Computed values

* (111)-oriented bixbyite In2O3 with a bare surface, surface In atom (bonded to 5 O, and to N of the adsorbate; 1.0 Å below the adsorbate-free surface's top heavy atom; one of 2 alike) beside intact adsorbed SiMe2(NMe2)2, coverage = 0.56/nm2: PBEsol ΔSCF on r²SCAN+rVV10 geometries (remark: its lab check passed, but had no case like this; its calibration, in a metal, may not carry over) In 3d5/2 core ionization energy (relative to the vacuum level of the surface with no adsorbate, calibrated using one experimental peak) 449.39 eV
* amorphous In-Ga-Zn-O (In:Ga:Zn = 1:3:2), In atom (neighbours O at 2.07, 2.14, 2.14 and 2.21 Å; H at 1.84 Å; nearest metal Ga at 2.98 Å; 1.84 Å from the defect) at interstitial H (charge -1; as H on metal; nearest metals In at 1.8 Å, In at 2.3 Å, Ga at 2.4 Å, Ga at 2.7 Å and Ga at 3.1 Å): HSE06 ΔSCF on r²SCAN geometries (remark: not checked against measurements; a learned potential made the glass; usually not the lowest form at this charge; includes a lasting rearrangement of the glass; without the cell's charged background, about 0.2 eV higher per unit of positive charge) ΔEB(In 3d) with respect to the pristine-film In average -0.18 eV
* Ti substituting for Al at the coincidence interface of NiAl(110) with Si-terminated 3C-SiC(111), one solute atom per 1.16 nm², matched at 10:14 surface cells, rotated by 10.9°, SiC strained by 1.4% and -0.6%: r2SCAN meta-GGA (remark: this method missed its lab check; an idealized interface, with no sites tried inside the SiC) change in ideal work of separation per segregant atom, Rice-Wang thermodynamic model, segregant on the NiAl fracture surface (negative if embrittling) 0.25 eV, change in ideal work of separation per unit area on solute segregation, solute remaining on the NiAl surface 0.03 J m-2
* silicon carbide in P63mc, P_C at an a-type edge threading dislocation, 4H stacking, [0001] line with b = 1/3⟨11-20⟩, glide on (1-100), lowest-energy reconstruction found for the core, single defect per 10.1 Å length of dislocation: r2SCAN meta-GGA nearest-neighbor distance of P at the dislocation core, charge state 0 2.22 Å, q_Löwdin(P) at the dislocation core, defect charge q = 0 -0.05 e, Hirshfeld μ(P), core site, charge state 0 0.06 Bohr magnetons, lowest-energy site to core center distance (q = 0) 0.7 Å, excess Voronoi volume of its most stable site in the clean dislocation core, for charge state 0 35.0 %